{"formula": "tetragonal Hf2ZrCo3", "sg": "P4/mmm, tetragonal", "case": "substitutional iridium impurity at the cobalt site (IrCo) (14-fold site), 1 in 12", "xc": "r²SCAN", "substitution energy [eV]": -1.38}
{"formula": "hexagonal LaPtBi (lanthanum platinum bismuthide)", "sg": "P63mc, hexagonal", "xc": "MACE-MPA-0 (machine-learned potential)", "lowest optical phonon at the zone centre (negative if imaginary) [cm⁻¹]": 49.55}
{"formula": "RhMnNi2Se8", "sg": "C2/m", "xc": "r2SCAN+rVV10", "remark": "not the ground state", "calculated band gap [eV]": 0.00}
{"formula": "rhombohedral BaFe2B2O7", "sg": "R32, rhombohedral", "case": "substitutional nitrogen impurity at the oxygen site (NO) (2-fold site), 1 in 28", "xc": "mBEEF", "remark": "not the ground state", "net spin moment of the cell [μB]": 39, "largest spin moment on one atom [μB]": 4.100}
{"formula": "cubic IrRhZnSn", "sg": "F-43m, cubic", "case": "(110) face, 8.8 Å film", "xc": "r²SCAN", "mean distance to the nearest neighbour [Å]": 2.632, "distance between the film's outermost nuclei [Å]": 7.024, "shortest distance between two atoms [Å]": 2.569}
{"formula": "Mg5NiZn4", "sg": "P4/mmm", "xc": "r²SCAN", "volume [Å³/atom]": 16.4}
{"formula": "hexagonal KZnSb", "sg": "P-6m2, hexagonal", "case": "(11-20) face, 11.2 Å film", "xc": "DFT-LDA", "surface energy [J/m2]": 0.57}
{"formula": "hexagonal Mg3Y3PtSi2", "sg": "P-62m, hexagonal", "xc": "GGA-PBEsol", "density of states within about 0.2 eV of the Fermi level [states/eV per atom]": 0.416, "shear modulus (Hill average) [GPa]": 54.79, "Young's modulus (Hill average) [GPa]": 134.5, "elastic constant C11 [GPa]": 142.4, "elastic constant C12 [GPa]": 39.20, "elastic constant C13 [GPa]": 61.75}
{"formula": "orthorhombic SrCu2Al3", "sg": "Cmcm, orthorhombic", "case": "substitutional tin impurity at the aluminum site (SnAl) (7-fold site), 1 in 12", "xc": "PBEsol+D3", "remark": "doubtful: it includes the strain energy of another functional's geometry", "substitution energy [eV]": 0.04}
{"formula": "orthorhombic Y6Rh5Pd", "sg": "Cmmm, orthorhombic", "case": "(010) face, 7.2 Å film", "xc": "HISS", "remark": "doubtful: it includes the strain energy of another functional's geometry", "surface energy [J/m2]": 1.39}
{"formula": "orthorhombic SrCa2Cr3Ni3P6", "sg": "F222, orthorhombic", "xc": "WC", "density of states within about 0.4 eV of the Fermi level [states/eV per atom]": 0.642}
{"formula": "monoclinic ordered Hf0.5Ti0.5Ni", "sg": "P21/m, monoclinic", "case": "(010) face, 9.9 Å film", "xc": "MS1", "remark": "doubtful: it includes the strain energy of another functional's geometry", "surface energy [J/m2]": 2.29}
{"formula": "trigonal ZnIn2Se4 (zinc indium selenide)", "sg": "P3m1, trigonal", "case": "ultrathin sheet, 1 layer", "xc": "r2SCAN+D3(BJ)", "energy of formation [eV/atom]": -0.61}
{"formula": "orthorhombic La2Co3NiSi4", "sg": "C222, orthorhombic", "xc": "PBEsol+DMFT", "largest lasting moment of a d shell in the paramagnet [μB]": 0.476, "largest instantaneous moment of a d shell [μB]": 1.449}
{"formula": "monoclinic SnGeSi4N8", "sg": "Pm, monoclinic", "xc": "GGA-PBEsol", "static permittivity": 9.8}
{"formula": "cubic ZnTiF6 (zinc hexafluorotitanate)", "sg": "Fm-3m, cubic", "case": "neutral vacant fluorine site (VF), 32-atom cell", "xc": "GGA-PBEsol", "net spin moment of the cell [μB]": 1, "largest spin moment on one atom [μB]": 0.418}
{"formula": "monoclinic Na2CdSnO4", "sg": "P2/m, monoclinic", "case": "neutral antisite sodium on the tin sublattice (NaSn), 32-atom cell", "xc": "HSE", "calculated widest gap near the Fermi level [eV]": 2.101, "calculated gap between filled and empty levels [eV]": 0.000, "net spin moment of the cell [μB]": 3, "largest spin moment on one atom [μB]": 0.610}
{"formula": "trigonal Hf2Zr3N4", "sg": "P-3m1, trigonal", "case": "(10-10) face, 11.1 Å film", "xc": "r2SCAN+SOC", "remark": "doubtful: it includes the strain energy of another functional's geometry", "surface energy [J/m2]": 2.52}
{"formula": "cubic Rh7Ni", "sg": "Fm-3m, cubic", "case": "substitutional zinc impurity at the nickel site (ZnNi), 1 in 4", "xc": "HSE", "remark": "doubtful", "substitution energy [eV]": -0.89}
{"formula": "double perovskite Ca2FeSbO6", "xc": "r2SCAN+rVV10", "remark": "not the ground state", "largest spin moment on one atom [μB]": 4.072}
{"formula": "triclinic WMo3S3Se5", "sg": "P1, triclinic", "xc": "HSE06+D3", "calculated widest gap near the Fermi level [eV]": 1.499, "calculated gap between filled and empty levels [eV]": 1.499}
{"formula": "InS", "sg": "Pnnm", "case": "Te substituting for S, 1 in 16", "xc": "PBEsol0", "calculated widest gap near the Fermi level [eV]": 2.561, "calculated gap between filled and empty levels [eV]": 2.561, "lab value": "undoped InS (β, orthorhombic, Pnnm): band gap = 2.07 eV (indirect)"}
{"formula": "orthorhombic ordered InAs0.8Sb0.2", "sg": "Imm2, orthorhombic", "xc": "HISS+SOC", "calculated band gap [eV]": 0.27}
{"formula": "SrLa5In6", "sg": "Immm", "case": "(100) surface, 8.3 Å film", "xc": "GGA-PBEsol", "work function [eV]": 3.38}